First-principles data

cubic TaCo2Al intermetallic (Fm-3m) | AM05 (remark: doubtful) | spin polarisation near the Fermi level -7.24 %